DFT results

compound & space group & system & theory & result \\
\hline
Hg2Cd3Se5 & P3121 & - & r²SCAN+rVV10 & volume 25 Å³ per atom \\
MgZnBeO$_{3}$ & P6$_{1}$, #169 & - & r2SCAN & formation energy -2.5 eV per atom \\
Sr$_{3}$AlWN$_{5}$ & P2$_{1}$/c, #14 & - & r2SCAN & magnetic moment 0.0 μB per atom \\
MnThN$_{3}$ & Pm$\bar{3}$m, #221 & - & PBEsol & volume 11 Å³ per atom \\
D019 Fe3Ge & P63/mmc & (21-30) surface & r2SCAN & work function 4.3 eV \\
Ag$_{2}$InGaSe$_{4}$ & I$\bar{4}$, #82 & - & r²SCAN+rVV10 & density 5.70 g/cm³; energy above competing phases 1 meV/atom; cohesive energy 3.35 eV/atom \\
NbAl2C3 & R-3m & - & r²SCAN+rVV10 & density 4.50 g/cm³; energy above competing phases 83 meV/atom; cohesive energy 6.50 eV/atom; states at Fermi level 0.13 per eV per atom \\
LN-type ZnSnO$_{3}$ & - & (11$\bar{2}$0) slab & r2SCAN & ionization energy 7.2 eV \\
Sc$_{2}$Cr$_{3}$Ge$_{4}$ & Pnma, #62 & - & PBEsol & bulk modulus 153 GPa \\
Zn$_{2}$InO$_{4}$ & P2/m, #10 & - & r2SCAN & density 5.80 g/cm³; energy above competing phases 113 meV/atom; cohesive energy 3.87 eV/atom; states at Fermi level 0.04 per eV per atom \\
MnFe$_{3}$O$_{2}$(PO$_{4}$)$_{2}$ & P$\bar{1}$, #2 & - & r²SCAN+U & formation energy -2.1 eV per atom \\
chalcopyrite-type ZnGeP$_{2}$ & - & (102) slab & r2SCAN & surface energy 0.9 J/m² \\
Th$_{2}$Sc & I4/mmm, #139 & - & r2SCAN & density 9.40 g/cm³; cohesive energy 5.25 eV/atom; states at Fermi level 1.193 per eV per atom \\
BiW$_{2}$O$_{7}$ & P2/c, #13 & - & r²SCAN+U & shear modulus 66 GPa; Young's modulus 162 GPa \\
alpha-Li$_{3}$N & - & - & r2SCAN & bulk modulus 56 GPa \\
Ti2MnIn & P4/mmm & double counting: fixed, bands: pbesol, kelvin: 1200 & PBEsol+DMFT at 1200 K with a fixed double counting & magnetic ions' share of the states at the poorer edge of the gap by DMFT, taken as 0 if there is no gap or a wide band sets it 0.00 % \\
Sr3HfO5 & P-1 & - & r2SCAN & volume 16 Å³ per atom \\
La2HfTcO7 & C2221 & - & r2SCAN & formation energy -3.1 eV per atom \\
1T-VSe$_{2}$ & - & (0001) slab & r²SCAN+D4 & surface energy 0.2 J/m² \\
Ag2ScRuO5 & I4mm, tetragonal & - & r2SCAN & largest atomic moment 1.17 μB; magnetisation 0.00 T; size of the spin polarisation at Fermi level 0.00 %; lead of parallel spins over the best other order -6 meV per magnetic atom \\
MnFeGa$_{2}$Rh$_{4}$O$_{12}$ & Pmm2, #25 & - & r²SCAN+U & net moment per magnetic atom with spins free to turn 0.00 μB \\
ScTi$_{3}$O$_{6}$ & Ia$\bar{3}$, #206 & double counting: following, bands: r2scan, kelvin: 600 & r²SCAN+DMFT at 600 K & magnetic ions' share of the states at the poorer edge of the gap by DMFT, taken as 0 if there is no gap or a wide band sets it 88 % \\
La$_{2}$VO$_{5}$ & I4$_{1}$/amd, #141 & - & r²SCAN+U & density 4.68 g/cm³; energy above competing phases 241 meV/atom \\
Zr7B3 & P63mc & - & r2SCAN & magnetic moment 0.0 μB per atom \\
Hg$_{4}$Po$_{3}$Te & P$\bar{4}$3m, #215 & (210) slab & r²SCAN+rVV10 & surface energy 0.3 J/m² \\
V$_{5}$Mn$_{2}$Zn$_{3}$ & P4/mmm, #123 & - & r2SCAN & magnetic moment 0.2 μB per atom \\
Be$_{4}$P$_{2}$S & P4$_{2}$/nmc, #137 & (103) slab & r²SCAN+rVV10 & surface energy 0.9 J/m² \\
Ni2Pd5Sb & I4/mmm & (001) surface & r2SCAN & surface energy 1.2 J/m² \\
Sc2Sn3N4 & P3m1 & - & r²SCAN+rVV10 & magnetic moment 0.0 μB per atom \\
Al$_{5}$BiP$_{4}$ & Pmm2, #25 & ISPIN = 1 & r²SCAN+rVV10 & volume 22 Å³ per atom \\
ScHfSi & I4/mmm & - & r2SCAN & volume 20 Å³ per atom \\
Rb$_{3}$SbTe$_{4}$ & Cmc2$_{1}$, #36 & - & G₀W₀@r²SCAN (with r²SCAN's spin-orbit coupling added) & calculated least direct gap by G0W0 with spin-orbit coupling 1.77 eV; calculated excess of the least direct gap over the band gap by G0W0 with spin-orbit coupling 0.00 eV \\